DFT results

We ran TASK on N_O with added H near the a-HfO2/a-In2O3 interface (0.6 Å into the a-In2O3 from interface 1) (remark: one site in one model; a metastable level in HSE06; the glass itself may hold the carrier; the passivant doesn't stay bonded at the defect; includes a wider rearrangement of the stack; its depth differs with its charge; the same calculation in HSE06 missed its lab check) and found that its transition level above valence band of amorphous In2O3 (+2/+1) is 0.68 eV.